Computed values

Within r²SCAN+D3(BJ)-ATM, TaNb3Mo4 (space group Pmm2) is found to have a V/N of 16.9 Å3/atom. Within PBEsol, Be3Cd2S4Se2Zn (space group P1) is found to have an isotropic aggregate VP of 5.229 km/s, a speed of sound (shear waves, polycrystal) of 2.783 km/s and an elastic Debye temperature θD of 348.3 K.